rhombohedral Hf8O13 (R-3, no. 148) by PBEsol (remark: doubtful) => hole eff. mass (directional harmonic avg.) 0.701 m_e
trigonal ordered AlP0.5Sb0.5 (P3m1, no. 156), -1% uniaxial strain along [11-20] by r²SCAN => mean lateral strain ε_lat 0.228 %
ZrSnO4 (P-3m1), +0.75% biaxial strain in the (0001) plane by SCAN => calculated E_g 2.51 eV
trigonal ordered LuIn0.5Ga0.5O3 (P-3m1, no. 164) by MACE-MPA-0+D3(BJ) (machine-learned potential) (remark: without LO-TO splitting) => maximum zone-center phonon frequency (no LO-TO splitting) 643 cm^-1
tetragonal ordered Ba0.5Sr0.5TiO3 (P4/mmm, no. 123), on the lattice of BaSrHf2O6 by PBE (remark: doubtful) => m_e* 0.68 m_e
tetragonal BaAl4 (I4/mmm, no. 139), +0.75% uniaxial strain along [001] by r²SCAN => volume per atom 23.6 Å³ per atom
hcp Mn (P63/mmc) by r²SCAN => frequency of the lowest Γ-point optical mode (negative values denote imaginary frequencies) -107.4 cm^-1
monoclinic ordered Ga0.75Al0.25N (Pm, no. 6), -1.2% uniaxial strain along [010] by GFN1-xTB (tight binding) => volume per atom 12.7 Å³ per atom